Within LDA, Co3Pd2Fe3 (P3m1) (fixed Co3Pd2Ge3 cell) is found to have a magnetic moment of 1.7 μB per atom. Within r2SCAN, Y2Fe3CoGe4 (C222) is found to have a magnetic moment of 0.7 μB per atom. Ti8CoZn3 (P4/mmm) (+3% shear strain between [110] and [001]) was studied in PBEsol, where its magnetic moment equals 0.0 μB per atom. Dy2Pd3ZnSi4 (P-4m2) was studied in PBEsol, where its magnetic moment equals 0.9 μB per atom.